Simulation summary

Task: estimate the ωB97X-D3(BJ) result for the abstraction reaction In(CH3)3 + O → In(CH2)(CH3)2 + OH in the gas phase.
Answer: Hirshfeld charge of In in the first product 0.58 e, new O–H bond length in the second product 0.98 Å, Mayer bond order between the newly bonded O and H atoms in the second product 0.99 and q(O) (Hirshfeld, second product) -0.17 e